Relaxed structures from a DFT study of these cases:
- RuO4 adsorbed on a full inhibitor layer of butyltrihydroxysilane (bound by Si(nBu)(OH)3 → SiC4H11O3* + ½ H2; 5.6 per nm²) on bare TiN(100)
- the reaction [C4H10O3Si]H* + RuO4 → [C4H10O3Si]ORuO2(OH)* at a full inhibitor layer of butyltrihydroxysilane (bound by Si(nBu)(OH)3 → SiC4H11O3* + ½ H2; 5.6 per nm²) on bare TiN(100)
- the reaction RuO4 → RuO3* + O* at a full inhibitor layer of butyltrihydroxysilane (bound by Si(nBu)(OH)3 → SiC4H11O3* + ½ H2; 5.6 per nm²) on bare TiN(100)
- RuO4 adsorbed on a full inhibitor layer of butyltrihydroxysilane (bound by Si(nBu)(OH)3 → SiC4H11O3* + ½ H2; 5.6 per nm²), less one molecule per cell, on bare TiN(100)
- the reaction RuO4 → RuO3* + O* at a full inhibitor layer of butyltrihydroxysilane (bound by Si(nBu)(OH)3 → SiC4H11O3* + ½ H2; 5.6 per nm²), less one molecule per cell, on bare TiN(100)

They can include metastable forms and reference structures, such as a clean host or a free molecule. Learned potentials proposed many of the starting structures, and made any amorphous part.

A slab (C40H110N80O34RuSi10Ti80), relaxed in r2SCAN+rVV10 with the first 80 atoms held:
355
Lattice="13.3585 0 0 0 13.3585 0 0 0 32.5" pbc="T T F"
N 0 0 6
N 6.679 0 6
Ti 4.676 0.668 6
Ti 11.355 0.668 6
N 2.672 1.336 6
N 9.351 1.336 6
Ti 0.668 2.004 6
Ti 7.347 2.004 6
N 5.343 2.672 6
N 12.023 2.672 6
Ti 3.34 3.34 6
Ti 10.019 3.34 6
N 1.336 4.008 6
N 8.015 4.008 6
Ti 6.011 4.676 6
Ti 12.691 4.676 6
N 4.008 5.343 6
N 10.687 5.343 6
Ti 2.004 6.011 6
Ti 8.683 6.011 6
N 0 6.679 6
N 6.679 6.679 6
Ti 4.676 7.347 6
Ti 11.355 7.347 6
N 2.672 8.015 6
N 9.351 8.015 6
Ti 0.668 8.683 6
Ti 7.347 8.683 6
N 5.343 9.351 6
N 12.023 9.351 6
Ti 3.34 10.019 6
Ti 10.019 10.019 6
N 1.336 10.687 6
N 8.015 10.687 6
Ti 6.011 11.355 6
Ti 12.691 11.355 6
N 4.008 12.023 6
N 10.687 12.023 6
Ti 2.004 12.691 6
Ti 8.683 12.691 6
Ti 0 0 8.112
Ti 6.679 0 8.112
N 4.676 0.668 8.112
N 11.355 0.668 8.112
Ti 2.672 1.336 8.112
Ti 9.351 1.336 8.112
N 0.668 2.004 8.112
N 7.347 2.004 8.112
Ti 5.343 2.672 8.112
Ti 12.023 2.672 8.112
N 3.34 3.34 8.112
N 10.019 3.34 8.112
Ti 1.336 4.008 8.112
Ti 8.015 4.008 8.112
N 6.011 4.676 8.112
N 12.691 4.676 8.112
Ti 4.008 5.343 8.112
Ti 10.687 5.343 8.112
N 2.004 6.011 8.112
N 8.683 6.011 8.112
Ti 0 6.679 8.112
Ti 6.679 6.679 8.112
N 4.676 7.347 8.112
N 11.355 7.347 8.112
Ti 2.672 8.015 8.112
Ti 9.351 8.015 8.112
N 0.668 8.683 8.112
N 7.347 8.683 8.112
Ti 5.343 9.351 8.112
Ti 12.023 9.351 8.112
N 3.34 10.019 8.112
N 10.019 10.019 8.112
Ti 1.336 10.687 8.112
Ti 8.015 10.687 8.112
N 6.011 11.355 8.112
N 12.691 11.355 8.112
Ti 4.008 12.023 8.112
Ti 10.687 12.023 8.112
N 2.004 12.691 8.112
N 8.683 12.691 8.112
N 0.002 0.001 10.244
Ti 4.674 0.672 10.235
Ti 11.357 0.667 10.218
N 9.353 1.337 10.241
Ti 0.667 2.007 10.236
Ti 7.349 2.004 10.217
N 5.345 2.673 10.243
Ti 3.341 3.339 10.219
Ti 10.019 3.343 10.235
N 1.338 4.009 10.244
Ti 6.012 4.678 10.236
Ti 12.692 4.673 10.22
N 10.689 5.344 10.245
Ti 2.003 6.014 10.236
Ti 8.686 6.009 10.219
N 6.681 6.68 10.243
Ti 4.677 7.346 10.218
Ti 11.355 7.35 10.237
N 2.674 8.016 10.243
Ti 0.67 8.682 10.218
Ti 7.347 8.685 10.235
N 12.025 9.352 10.243
Ti 3.339 10.022 10.234
Ti 10.021 10.016 10.218
N 8.017 10.687 10.241
Ti 6.012 11.353 10.217
Ti 12.69 11.358 10.235
N 4.009 12.024 10.242
Ti 2.005 12.69 10.218
Ti 8.682 12.693 10.234
N 6.678 0 10.262
N 2.671 1.337 10.263
N 12.022 2.672 10.265
N 8.015 4.008 10.264
N 4.008 5.344 10.263
N 0 6.679 10.264
N 9.351 8.014 10.264
N 5.343 9.351 10.262
N 1.335 10.687 10.263
N 10.686 12.023 10.263
Ti 0.002 0.004 12.327
N 4.667 0.681 12.321
N 11.36 0.656 12.276
Ti 9.348 1.338 12.321
N 0.66 2.017 12.323
N 7.354 1.993 12.274
Ti 5.347 2.676 12.325
N 3.347 3.329 12.276
N 10.013 3.351 12.321
Ti 1.335 4.011 12.326
N 6.007 4.687 12.323
N 12.698 4.663 12.279
Ti 10.69 5.345 12.327
N 1.999 6.024 12.323
N 8.691 5.999 12.277
Ti 6.68 6.681 12.325
N 4.683 7.336 12.275
N 11.349 7.358 12.327
Ti 2.673 8.019 12.325
N 0.676 8.672 12.276
N 7.341 8.694 12.321
Ti 12.024 9.354 12.325
N 3.333 10.032 12.321
N 10.026 10.006 12.274
Ti 8.015 10.688 12.321
N 6.017 11.343 12.274
N 12.685 11.368 12.322
Ti 4.006 12.026 12.324
N 2.01 12.681 12.276
N 8.675 12.702 12.321
Ti 6.68 0.001 12.417
Ti 2.675 1.341 12.425
Ti 12.024 2.672 12.428
Ti 8.022 4.011 12.432
Ti 4.011 5.346 12.423
Ti 0.005 6.683 12.421
Ti 9.355 8.016 12.424
Ti 5.347 9.354 12.422
Ti 1.34 10.69 12.422
Ti 10.69 12.025 12.422
O 0.175 0.08 14.413
O 2.525 1.272 14.388
O 9.499 1.41 14.401
O 11.87 2.577 14.391
O 5.53 2.74 14.408
O 7.892 3.929 14.394
O 1.506 4.084 14.414
O 3.871 5.259 14.385
O 10.874 5.399 14.426
O 13.226 6.597 14.389
O 6.85 6.746 14.408
O 9.21 7.926 14.388
O 2.846 8.09 14.409
O 5.203 9.271 14.384
O 12.203 9.423 14.409
O 1.201 10.608 14.384
O 8.185 10.742 14.398
O 10.546 11.932 14.381
O 4.171 12.097 14.408
O 6.528 13.275 14.378
H 9.104 0.628 14.939
H 7.788 9.971 14.946
H 5.127 1.971 14.955
H 1.102 3.32 14.964
H 10.489 4.627 14.972
H 6.455 5.971 14.953
H 2.451 7.317 14.957
H 11.803 8.652 14.955
H 3.779 11.322 14.955
H 13.138 12.663 14.958
H 3.673 1.066 15.222
H 13.017 2.4 15.24
H 5.019 5.053 15.225
H 1.012 6.405 15.225
H 10.356 7.735 15.22
H 6.344 9.066 15.22
H 2.343 10.409 15.225
H 11.694 11.739 15.22
H 7.665 13.06 15.193
Si 1.275 0.894 15.346
Si 10.619 2.184 15.342
Si 6.636 3.545 15.342
H 9.045 3.723 15.275
Si 2.618 4.887 15.341
Si 11.976 6.226 15.346
Si 7.954 7.55 15.342
Si 3.952 8.894 15.342
Si 13.308 10.231 15.341
Si 9.288 11.552 15.329
Si 5.278 12.902 15.338
O 8.535 12.949 15.741
O 4.54 0.946 15.768
O 0.524 2.289 15.787
O 9.907 3.59 15.815
O 5.886 4.942 15.771
O 1.879 6.288 15.773
O 11.226 7.624 15.767
O 7.211 8.95 15.768
O 3.211 10.294 15.772
O 12.562 11.631 15.766
H 11.413 0.199 16.495
H 7.428 1.606 16.583
H 3.387 2.945 16.596
H 8.771 5.626 16.588
H 4.725 6.95 16.59
H 10.087 9.619 16.569
H 6.07 10.964 16.579
H 2.034 12.31 16.613
H 12.54 4.271 16.728
H 0.639 8.282 16.655
C 11.106 1.197 16.826
C 7.141 2.626 16.864
C 3.13 3.976 16.864
C 12.47 5.349 16.907
C 8.463 6.641 16.868
C 4.455 7.976 16.866
C 0.448 9.337 16.88
C 9.79 10.635 16.853
C 5.788 11.986 16.86
C 1.788 13.346 16.873
H 0.132 5.673 17.131
H 2.744 0.432 17.171
H 12.032 1.654 17.192
H 8.077 3.093 17.192
H 4.085 4.426 17.161
H 9.389 7.131 17.19
H 5.399 8.43 17.187
H 1.429 9.744 17.151
H 10.721 11.109 17.184
H 6.727 12.451 17.181
H 9.215 0.57 17.69
H 5.238 2.126 17.782
H 6.571 6.108 17.795
H 2.543 7.511 17.792
H 7.891 10.103 17.764
H 3.884 11.498 17.785
H 13.255 12.907 17.844
H 1.259 3.497 17.859
H 11.923 9 17.903
C 10.128 1.079 18.002
H 10.578 5.264 17.973
C 8.829 10.583 18.048
C 0.853 0.018 18.086
C 6.186 2.589 18.063
C 2.211 3.983 18.091
C 11.585 5.657 18.118
C 7.513 6.589 18.07
C 3.501 7.961 18.067
C 12.892 9.464 18.103
C 4.836 11.955 18.061
H 11.495 6.741 18.241
H 9.822 2.077 18.325
H 12.689 10.524 18.3
H 0.631 1.059 18.353
H 5.952 3.613 18.376
H 1.977 5.018 18.369
H 7.261 7.61 18.379
H 3.283 8.991 18.373
H 8.576 11.604 18.358
H 4.61 12.981 18.374
H 12.411 3.077 18.711
H 11.014 12.675 18.845
H 7.064 0.819 18.896
H 8.412 4.834 18.923
H 4.354 6.185 18.913
H 9.739 8.833 18.896
H 5.703 10.179 18.895
H 3.15 2.267 18.966
H 1.702 11.636 19.007
C 10.748 0.329 19.176
C 6.794 1.827 19.235
C 8.135 5.846 19.249
C 4.095 7.198 19.246
H 0.348 7.776 19.158
C 9.447 9.839 19.227
C 5.441 11.19 19.233
C 2.873 3.283 19.273
C 0.155 8.84 19.347
C 1.474 12.672 19.287
C 12.137 5.089 19.426
H 11.692 0.808 19.451
H 7.737 2.306 19.522
H 10.855 3.387 19.509
C 11.926 3.597 19.539
H 3.816 3.793 19.498
H 13.207 5.336 19.505
H 9.077 6.331 19.527
H 5.044 7.667 19.532
H 1.14 9.292 19.515
H 10.378 10.337 19.514
H 6.388 11.662 19.517
H 2.44 13.139 19.513
H 4.948 1.218 20.204
H 6.293 5.238 20.228
H 2.229 6.631 20.211
H 7.611 9.195 20.195
H 3.589 10.602 20.201
H 8.891 13.134 20.161
H 1.107 2.638 20.345
H 12.992 12.209 20.335
C 9.847 0.249 20.4
C 8.534 9.729 20.439
C 4.531 11.099 20.448
C 5.884 1.727 20.45
C 2.012 3.22 20.524
H 12.324 3.197 20.471
C 7.227 5.755 20.467
O 11.441 5.772 20.473
C 3.176 7.12 20.455
H 11.703 8.479 20.478
C 0.597 12.686 20.529
C 12.66 8.993 20.595
H 9.633 1.245 20.796
H 5.627 2.717 20.836
H 6.965 6.748 20.84
H 2.934 8.114 20.838
H 12.452 10.045 20.803
H 8.254 10.716 20.815
H 4.287 12.091 20.837
H 0.396 0.349 20.862
H 1.712 4.217 20.856
H 10.316 13.03 21.199
H 6.364 1.171 21.258
H 2.549 2.748 21.349
H 7.712 5.212 21.281
H 3.634 6.555 21.269
H 9.024 9.196 21.257
H 5.003 10.533 21.254
H 1.071 12.155 21.356
H 13.156 8.568 21.468
H 10.259 6.947 21.778
Ru 12.062 5.516 22.234
O 0.242 6.204 22.348
O 10.692 6.745 22.624
O 11.677 3.971 22.788

A slab (C36H99N80O31RuSi9Ti80), relaxed in r2SCAN+rVV10 with the first 80 atoms held:
336
Lattice="13.3585 0 0 0 13.3585 0 0 0 27.5" pbc="T T F"
N 0 0 6
N 6.679 0 6
Ti 4.676 0.668 6
Ti 11.355 0.668 6
N 2.672 1.336 6
N 9.351 1.336 6
Ti 0.668 2.004 6
Ti 7.347 2.004 6
N 5.343 2.672 6
N 12.023 2.672 6
Ti 3.34 3.34 6
Ti 10.019 3.34 6
N 1.336 4.008 6
N 8.015 4.008 6
Ti 6.011 4.676 6
Ti 12.691 4.676 6
N 4.008 5.343 6
N 10.687 5.343 6
Ti 2.004 6.011 6
Ti 8.683 6.011 6
N 0 6.679 6
N 6.679 6.679 6
Ti 4.676 7.347 6
Ti 11.355 7.347 6
N 2.672 8.015 6
N 9.351 8.015 6
Ti 0.668 8.683 6
Ti 7.347 8.683 6
N 5.343 9.351 6
N 12.023 9.351 6
Ti 3.34 10.019 6
Ti 10.019 10.019 6
N 1.336 10.687 6
N 8.015 10.687 6
Ti 6.011 11.355 6
Ti 12.691 11.355 6
N 4.008 12.023 6
N 10.687 12.023 6
Ti 2.004 12.691 6
Ti 8.683 12.691 6
Ti 0 0 8.112
Ti 6.679 0 8.112
N 4.676 0.668 8.112
N 11.355 0.668 8.112
Ti 2.672 1.336 8.112
Ti 9.351 1.336 8.112
N 0.668 2.004 8.112
N 7.347 2.004 8.112
Ti 5.343 2.672 8.112
Ti 12.023 2.672 8.112
N 3.34 3.34 8.112
N 10.019 3.34 8.112
Ti 1.336 4.008 8.112
Ti 8.015 4.008 8.112
N 6.011 4.676 8.112
N 12.691 4.676 8.112
Ti 4.008 5.343 8.112
Ti 10.687 5.343 8.112
N 2.004 6.011 8.112
N 8.683 6.011 8.112
Ti 0 6.679 8.112
Ti 6.679 6.679 8.112
N 4.676 7.347 8.112
N 11.355 7.347 8.112
Ti 2.672 8.015 8.112
Ti 9.351 8.015 8.112
N 0.668 8.683 8.112
N 7.347 8.683 8.112
Ti 5.343 9.351 8.112
Ti 12.023 9.351 8.112
N 3.34 10.019 8.112
N 10.019 10.019 8.112
Ti 1.336 10.687 8.112
Ti 8.015 10.687 8.112
N 6.011 11.355 8.112
N 12.691 11.355 8.112
Ti 4.008 12.023 8.112
Ti 10.687 12.023 8.112
N 2.004 12.691 8.112
N 8.683 12.691 8.112
N 0.005 0 10.241
Ti 4.687 0.671 10.24
Ti 11.368 0.688 10.21
N 9.354 1.338 10.238
Ti 0.67 2.007 10.236
Ti 7.346 2.002 10.223
N 5.345 2.676 10.249
Ti 3.34 3.334 10.225
Ti 10.013 3.338 10.238
N 1.337 4.009 10.247
Ti 6.01 4.685 10.241
Ti 12.688 4.663 10.225
N 10.687 5.343 10.249
Ti 2.001 6.015 10.237
Ti 8.683 6.008 10.222
Ti 4.677 7.348 10.219
Ti 11.363 7.347 10.23
N 2.67 8.019 10.249
N 9.35 8.009 10.243
Ti 0.659 8.685 10.221
Ti 7.333 8.67 10.222
Ti 3.333 10.025 10.237
Ti 10.037 9.992 10.205
N 8.019 10.685 10.235
Ti 12.717 11.344 10.217
Ti 6 11.362 10.213
N 10.688 12.022 10.233
Ti 2.013 12.695 10.225
Ti 8.661 12.715 10.214
N 6.677 0.002 10.261
N 2.675 1.335 10.271
N 12.021 2.674 10.268
N 8.013 4.007 10.265
N 4.006 5.344 10.266
N 0 6.675 10.264
N 6.68 6.678 10.251
N 12.026 9.35 10.255
N 5.339 9.355 10.259
N 1.342 10.688 10.265
N 4.009 12.027 10.251
Ti 8.02 10.687 12.219
Ti 10.685 12.012 12.206
Ti 13.353 0.01 12.322
N 11.353 0.639 12.282
N 4.684 0.682 12.335
Ti 9.355 1.317 12.306
N 0.659 2.011 12.33
N 7.358 1.987 12.281
Ti 5.344 2.67 12.337
N 3.346 3.325 12.28
N 10.005 3.341 12.334
Ti 1.329 4.004 12.332
N 6.004 4.697 12.329
N 12.69 4.653 12.284
Ti 10.682 5.334 12.334
N 1.994 6.025 12.32
N 8.684 6 12.284
Ti 6.688 6.702 12.347
N 4.681 7.344 12.277
N 11.347 7.355 12.314
Ti 2.669 8.025 12.332
Ti 9.359 8.029 12.333
N 0.671 8.676 12.28
N 7.349 8.708 12.316
N 3.325 10.041 12.318
N 10.014 10.032 12.315
N 6.04 11.347 12.276
N 12.674 11.371 12.292
Ti 4.031 12.034 12.346
N 2.014 12.68 12.283
N 8.7 12.673 12.33
Ti 12.003 2.654 12.448
Ti 8.017 4.017 12.426
Ti 4.014 5.352 12.43
Ti 13.356 6.683 12.431
Ti 5.349 9.359 12.434
Ti 12.011 9.354 12.429
Ti 2.675 1.331 12.455
Ti 1.329 10.706 12.454
Ti 6.72 13.355 12.489
O 5.177 9.338 14.341
O 0.124 0.061 14.404
O 2.529 1.193 14.394
O 11.791 2.465 14.397
O 5.497 2.778 14.424
O 7.86 3.93 14.377
O 1.506 4.07 14.412
O 3.858 5.275 14.375
O 10.85 5.394 14.423
O 13.215 6.573 14.372
O 6.849 6.926 14.45
O 9.248 7.946 14.38
O 2.843 8.111 14.408
O 12.131 9.429 14.351
O 1.109 10.695 14.39
O 4.33 12.096 14.423
O 6.717 13.289 14.395
O 9.485 1.208 14.488
H 8.712 0.756 14.868
H 10.094 7.786 14.937
H 12.913 12.746 14.927
H 5.14 1.977 14.968
H 1.105 3.291 14.954
H 10.465 4.609 14.953
H 6.506 6.132 14.992
H 2.457 7.338 14.961
H 3.857 11.373 14.972
H 6.526 9.475 15.119
H 13 2.335 15.23
H 8.989 3.708 15.192
H 5.033 5.14 15.209
H 1.012 6.403 15.229
H 11.659 8.399 15.243
H 2.31 10.463 15.232
Si 1.26 0.834 15.337
H 3.766 0.956 15.264
Si 6.601 3.601 15.345
Si 2.613 4.886 15.337
Si 11.968 6.213 15.342
Si 3.952 8.948 15.319
Si 13.168 10.267 15.28
Si 10.567 2.127 15.404
Si 7.92 7.822 15.366
Si 5.471 12.89 15.352
O 7.386 9.327 15.592
O 0.524 2.253 15.74
O 5.898 5.025 15.748
O 3.185 10.34 15.741
O 12.374 11.659 15.699
O 4.645 0.908 15.762
O 9.841 3.55 15.752
O 1.877 6.289 15.769
O 11.255 7.622 15.774
H 11.495 11.571 16.174
H 8.767 5.911 16.545
H 4.732 7.008 16.547
H 0.583 8.328 16.531
H 7.384 1.664 16.616
H 3.394 2.937 16.566
H 12.658 4.242 16.619
H 6.331 10.998 16.62
H 2.048 12.267 16.589
H 11.349 0.308 16.848
C 4.473 8.034 16.831
C 0.342 9.363 16.804
C 7.106 2.695 16.878
C 3.119 3.96 16.851
C 12.446 5.29 16.862
C 8.422 6.9 16.883
O 10.097 11.428 16.871
C 5.977 12.001 16.88
C 1.772 13.291 16.862
C 11.127 1.369 16.988
H 5.422 8.486 17.146
H 1.296 9.801 17.116
H 2.718 0.397 17.17
H 12.095 1.841 17.194
H 8.042 3.166 17.195
H 4.059 4.419 17.179
H 0.054 5.711 17.161
H 9.321 7.414 17.243
H 6.886 12.512 17.224
H 6.541 6.24 17.749
H 2.538 7.603 17.715
H 11.752 9.034 17.717
H 4.006 11.571 17.701
H 5.227 2.159 17.825
H 1.207 3.469 17.758
H 10.554 4.874 17.835
H 13.242 12.795 17.82
C 2.154 3.934 18.043
C 3.503 8.018 18.02
C 12.749 9.386 18.003
C 4.98 11.929 18.048
H 9.315 0.976 18.119
C 6.153 2.677 18.081
C 11.498 5.374 18.063
C 7.459 6.742 18.062
C 0.835 13.27 18.075
C 10.237 1.554 18.224
H 9.938 2.605 18.316
H 5.877 3.707 18.336
H 1.919 4.961 18.344
H 11.252 6.421 18.27
H 3.308 9.045 18.347
H 0.596 0.937 18.378
H 7.179 7.733 18.431
H 12.627 10.416 18.351
H 4.811 12.939 18.444
O 8.821 9.543 18.545
Ru 9.521 11.098 18.484
H 8.394 4.963 18.818
H 4.285 6.193 18.831
H 0.088 7.512 18.772
H 5.624 10.01 18.765
H 3.015 2.169 18.907
H 1.704 11.505 18.919
O 8.375 12.297 18.905
H 7.126 1.003 19.014
H 12.442 3.723 19.043
C 13.268 8.528 19.15
C 2.749 3.184 19.228
C 8.1 5.951 19.196
C 4.05 7.205 19.187
C 5.47 11.017 19.171
C 1.47 12.527 19.244
H 11.376 0.118 19.341
C 6.794 2.009 19.292
C 12.129 4.742 19.297
C 10.962 1.118 19.494
H 3.692 3.662 19.515
H 13.052 5.283 19.541
H 9.029 6.45 19.492
H 5.004 7.635 19.509
H 0.891 8.906 19.46
H 6.453 11.358 19.504
H 2.434 12.992 19.479
H 7.703 2.559 19.562
O 10.791 11.2 19.619
H 11.825 1.776 19.651
H 11.332 8.143 20.047
H 6.267 5.279 20.147
H 2.145 6.67 20.082
H 3.531 10.595 20.071
H 0.889 2.602 20.186
H 4.972 1.349 20.271
H 10.286 4.183 20.288
C 12.33 8.478 20.346
H 13.005 11.983 20.292
C 1.825 3.11 20.434
C 7.201 5.783 20.411
C 3.099 7.119 20.372
C 4.522 10.955 20.36
C 5.876 1.918 20.502
C 11.215 4.711 20.512
C 0.598 12.481 20.49
H 9.257 0.405 20.619
C 10.086 1.105 20.739
H 0.375 0.131 20.849
H 5.565 2.908 20.845
H 1.571 4.109 20.799
H 10.952 5.72 20.836
H 6.941 6.752 20.844
H 2.884 8.11 20.778
H 12.214 9.465 20.796
H 4.392 11.942 20.811
H 9.666 2.091 20.948
H 12.7 7.794 21.113
H 4.905 10.286 21.134
H 7.69 5.191 21.189
H 3.523 6.514 21.176
H 6.378 1.421 21.335
H 2.292 2.563 21.256
H 1.098 11.943 21.299
H 11.692 4.202 21.353
H 10.662 0.797 21.614
